Calculated properties

Calculations on Sn2OIF in Ama2 with Meep, on r²SCAN with the gap of HSE06 yield a wire-grid extinction ratio (ER) at λ = 248 nm of 43.8 dB and a wire grid polarizer transmission (248 nm) of 42 %.
With Boltzmann equation in PET-MAD, on a structure that the potential relaxed and DFT didn't, we obtain for CdSbP in P41212 (temperature: 300) an average κ_L at room temperature (MLIP, BTE) of 2.95 W/(m·K), a phonon thermal conductivity in the direction of highest conductivity at room temperature from Boltzmann transport calculations with an ML potential of 3.06 W/(m·K), a smallest principal value of the MLIP-based BTE lattice thermal conductivity tensor at room temperature of 2.72 W/(m·K), an anisotropy factor κ_lat(max)/κ_lat(min) at room temperature from the BTE with MLIP force constants of 1.12, an orientation-averaged phonon thermal conductivity at room temperature excluding phonon-isotope scattering (BTE with MLIP force constants) of 2.98 W/(m·K) and a MLIP-predicted mean relative line width of the phonon modes at room temperature from the Peierls-Boltzmann equation of 1.24 %.
With HSE06 with spin-orbit coupling where it matters, averaged at 300 K, we obtain for TlPbF3 in Pnma (carriers: both) an average effective mass of holes with the HSE06 hybrid functional of 0.57 m0.
Calculations on Zr7NbN8 in Fm-3m with r²SCAN yield a density of 7.37 g/cm³, a ΔE vs. competing phases of 41 meV/atom, a cohesive energy of 7.12 eV atom⁻¹ and a total density of states (TDOS) at E_F of 0.34 per eV per atom.